Simulation summary

SiO2/Si(111), O atom (bonded to 2 Si at 1.62 to 1.64 Å with an angle of 153°; 1.9 Å from the defect's centre; 1.0 Å into the amorphous SiO2 from the interface) at a Si vacancy (charge -1; spin moment 1 μB; 0.9 Å into the Si from the interface) in a stack / PBEsol ΔSCF on HSE06 geometries (remark: atoms' shifts narrowly missed their lab check; one small model of the interface; the mean of any spin-split line; the carrier is trapped on other atoms nearby) / XPS binding-energy shift of O 1s from the same atom's defect-free value -0.20 eV
hydroxylated m-HfO2(-111) termination (per nm²: 2.3 terminal OH, 2.3 μ-OH, 2.3 H2O), O atom (bonded to C; accepting 2 H bonds from O) of intact adsorbed hexafluoroacetylacetone (enol), surface coverage 0.76 nm⁻² / r2SCAN ΔSCF on r2SCAN+rVV10 geometries (remark: not checked against measurements; at best metastable, as a reacted form is lower; a bond of the surface opens) / core-level O 1s binding-energy shift relative to O bonded to C in gaseous Hhfac -2.53 eV / initial-state part of the O 1s shift (relative to O bonded to C in gaseous Hhfac) -1.39 eV / screening (final-state) part of the O 1s binding-energy shift vs. O bonded to C in gas-phase hexafluoroacetylacetone -1.14 eV
amorphous In-Ga-Zn oxide (In:Ga:Zn = 3:1:1), O atom (neighbours Ga at 1.90 Å (which has 4 O), In at 2.15 Å (5 O), In at 2.32 Å (6 O), In at 2.32 Å (6 O); 2.04 Å from the defect) at an O vacancy (charge +2; the missing O was bonded to 2 In and 1 Ga; nearest metals Ga at 1.8 Å, In at 2.0 Å, In at 2.5 Å, In at 3.4 Å and Zn at 3.5 Å) / r2SCAN ΔSCF (remark: not checked against measurements; a learned potential made the glass; includes a lasting rearrangement of the glass; without the cell's charged background, about 0.2 eV higher per unit of positive charge) / ΔEB(O 1s) with respect to the pristine-film O average 0.68 eV
amorphous oxide of In and Ga in the atomic ratio 2:1, O atom (neighbours Ga at 2.03 Å (which has 5 O), In at 2.08 Å (4 O), In at 2.14 Å (6 O); 2.39 Å from the defect) at an O vacancy (charge +2; the missing O was bonded to 4 In; nearest metals In at 2.2 Å, In at 2.4 Å, In at 2.6 Å, In at 2.7 Å and In at 3.5 Å) / LAK ΔSCF on r2SCAN geometries (remark: not checked against measurements; a learned potential made the glass; without the cell's charged background, about 0.2 eV higher per unit of positive charge) / ΔEB(O 1s) with respect to the pristine-film O average -0.14 eV